Computed values

Calculations on VGeAs in P4/nmm with r2SCAN meta-GGA yield an E_form of -0.28 eV per atom.
Calculations on Ta8Ni8GeSi7 in Pm with r2SCAN meta-GGA yield an E_form of -0.57 eV per atom.
Calculations on Na2LuAgO3 in P4/mmm with r2SCAN meta-GGA yield an E_form of -2.05 eV per atom.
With r2SCAN+rVV10, we obtain for LaLuBiO2 in P4/mmm an E_form of -2.90 eV per atom.
With r2SCAN meta-GGA, we obtain for Ag2CuAsS4 in Pmn2_1 an E_form of -0.18 eV per atom.
Calculations on La5ThIn2 in P4/mmm with r2SCAN meta-GGA yield an E_form of -0.34 eV per atom.
With r2SCAN meta-GGA, we obtain for Ca2AuPb in P4/mmm an E_form of -0.76 eV per atom.
With r2SCAN meta-GGA, we obtain for antiperovskite Ni3ZnC an E_form of -0.05 eV per atom.